First-principles data

Crystal  Space group  Theory  E(VB) − E(VB−1) in the spin channel of the valence-band maximum [eV]
triniobium octachloride (Nb3Cl8)  P-3m1, trigonal  r2SCAN+rVV10  0.88
Y6CrGe2S14  P1  r²SCAN  1.26
barium copper tungsten oxide Ba2CuWO6  I4/mmm, tetragonal  r²SCAN  0.23
magnesium cobalt chromium sulfide Mg2CoCr3S8  R-3m, rhombohedral  r²SCAN  0.00
silver titanium molybdenum oxide AgTiMoO6  P1, triclinic  r²SCAN  0.36
potassium lead cobalt chloride K2PbCoCl6  P-1, triclinic  r2SCAN+U+rVV10  0.16
lithium calcium molybdenum oxide Li3Ca2MoO6  C2/m, monoclinic  r2SCAN+U  1.84
barium gadolinium sulfide BaGd2S4  Pnma, orthorhombic  r2SCAN+rVV10  0.00
strontium lanthanum iron oxide SrLa2Fe2O7  I4mm, tetragonal  r2SCAN+U  0.01
potassium indium plutonium oxide K2InPuO6  Fm-3m, cubic  r²SCAN  0.00
NaCmCl4  P-1, triclinic  r2SCAN+rVV10  0.04
magnesium titanium oxide MgTi2O4  Imma, orthorhombic  r2SCAN+U  0.26